PtSeS in P3m1 | r2SCAN and r2SCAN+rVV10 | high-frequency dielectric constant ε∞: 18.8 | vibrational part of the static dielectric constant: 1.64 | refractive index n: 4.34 | birefringence: 0.930 | reflectance R (hν < Eg): 0.391 | electronic polarizability volume: 12.1 Å³ per formula unit
CsLiSO3·2H2O in Cm, holes | HSE06 + SOC | thermoelectric power at 300 K and a carrier density of 1e+18 cm⁻³: 734 μV/K | thermoelectric power at 300 K and a carrier density of 1e+19 cm⁻³: 536 μV/K | thermoelectric power at 300 K and a carrier density of 1e+20 cm⁻³: 340 μV/K | thermoelectric power at 300 K and a carrier density of 1e+21 cm⁻³: 152 μV/K
Sn2Ca3Sr in Pmc21, holes | HSE06 + SOC | thermoelectric power at 600 K and a carrier density of 1e+18 cm⁻³: 478 μV/K | thermoelectric power at 600 K and a carrier density of 1e+19 cm⁻³: 326 μV/K | thermoelectric power at 600 K and a carrier density of 1e+20 cm⁻³: 148 μV/K | thermoelectric power at 600 K and a carrier density of 1e+21 cm⁻³: 40 μV/K
Zn2AlO2N in Cmc21 | r²SCAN (remark: signs depend on the cell's orientation) | electronic term of the EO tensor element r33: -1.31 pm/V | electronic term of the EO tensor element r13: 0.36 pm/V | electronic term of the EO tensor element r51: 0.36 pm/V | electronic term of the EO tensor element r23: -0.07 pm/V | electronic term of the EO tensor element r42: -0.07 pm/V
BaNi2As2O8 in R-3 | r2SCAN+U | centroid of the Ba-projected phonon DOS: 78 cm-1 | centroid of the Ni-projected phonon DOS: 230 cm-1 | centroid of the As-projected phonon DOS: 331 cm-1 | centroid of the O-projected phonon DOS: 462 cm-1
IrSm2K2O7 in R-3c | r²SCAN | rms displacement of K along c at 298 K: 0.085 angstrom | u_rms of K perpendicular to c at 298 K: 0.124 angstrom | rms displacement of Sm along c at 298 K: 0.072 angstrom | u_rms of Sm perpendicular to c at 298 K: 0.078 angstrom | rms displacement of Ir along c at 298 K: 0.073 angstrom | u_rms of Ir perpendicular to c at 298 K: 0.061 angstrom
BaTiO3 (BTO) in Amm2 | HSE | high-frequency dielectric constant ε∞: 4.88 | refractive index n: 2.21 | birefringence: 0.111 | reflectance R (hν < Eg): 0.142 | electronic polarizability volume: 8.77 Å³ per formula unit; vs lab value: refractive index 2.395 (orthorhombic, at 589 nm, least principal value), size of the birefringence 0.115 (orthorhombic, single crystal, 273 K, n_a - n_b, orthorhombic axes, a polar); BaTiO3 (P4mm): electronic permittivity 5.76 (approximate, square of visible refractive index 2.4)
NiBaTeO6 in P312 | r2SCAN+U and r2SCAN | main Raman peak position: 604 cm-1 | strongest Raman peak area as % of total spectral area: 42 | scattering efficiency per unit path length and solid angle of the strongest Raman peak: 1500 ×10⁻⁹ per cm per sr | Raman efficiency (total): 3700 ×10⁻⁹ per cm per sr | mean optical dielectric constant: 4.67
Na2CaP4O12 in P4/nbm, electrons | r2SCAN + SOC | thermoelectric power at 900 K and a carrier density of 1e+18 cm⁻³: -553 μV/K | thermoelectric power at 900 K and a carrier density of 1e+19 cm⁻³: -356 μV/K | thermoelectric power at 900 K and a carrier density of 1e+20 cm⁻³: -173 μV/K
TlSbTeSe in R3m | r2SCAN+rVV10 (remark: without LO-TO splitting) | top zone-centre optical mode: 151 cm-1
WLuO4 in P2/c | HSE | high-frequency dielectric constant ε∞: 4.60 | refractive index n: 2.15 | birefringence: 0.089 | reflectance R (hν < Eg): 0.133 | electronic polarizability volume: 9.21 Å³ per formula unit
TiS3 (titanium trisulfide) in Cmcm | HSE06 + SOC | σ/τ at zero doping and T = 600 K: 0.00031 ×10¹⁸ per Ω m s | σ/τ at zero doping and T = 900 K: 0.014 ×10¹⁸ per Ω m s
CaSn(BO3)2 in R-3, at 600 K | r²SCAN | lattice thermal conductivity κL of an individual 100 nm crystallite along the a axis: 4.8 W/(m·K) | κL ∥ b (within one 100 nm grain): 4.8 W/(m·K) | c-axis lattice thermal conductivity of a single 100 nm grain: 2.6 W/(m·K)
SnPtSe in P213, calculated at 300 K | r²SCAN | frequency at which the normalised accumulated lattice thermal conductivity reaches 50%: 44 cm-1 | frequency at which the normalised accumulated lattice thermal conductivity reaches 90%: 82 cm-1
PtRbCsTe2 in Imm2 | r2SCAN+rVV10 (remark: has imaginary modes) | most negative phonon frequency: -7 cm-1 | upper limit of the phonon spectrum: 185 cm-1 | frequency of the highest longitudinal optical (LO) mode at the Γ point: 185 cm-1
NiK3O2 in P42/mnm | r2SCAN and HSE06 | frequency of the strongest IR mode: 683 cm-1 | infrared intensity IIR of the strongest IR-active phonon: 999 km/mol | total intensity of the IR-active modes: 1711 km/mol | highest LO frequency of the IR-active modes: 732 cm-1